crystal  theory  remark  sum of migration energy along [310] and any defect formation energy [eV]  sum of migration energy along [-130] and any defect formation energy [eV]  change in diffusion activation energy from bulk to boundary (direction of lowest activation energy) [eV]  difference between grain-boundary and bulk activation energies plus segregation energy (lowest-barrier direction) [eV]
grain-boundary diffusion of N in the fcc Cu Σ5 (001) twist boundary  PBEsol  the same calculation in r2SCAN missed its lab check; may depend on the cell's width  0.49  0.50  -0.59  -1.26